Simulation summary

tetragonal Ba4 Pb1 Te5 (#139) / PET-OMat-S (machine-learned potential) / B_0: 29 GPa
Au2BrI (P-421m), +1% uniaxial strain along [110] / GW (G₀W₀@HSE06) / calculated direct band gap: 2.843 eV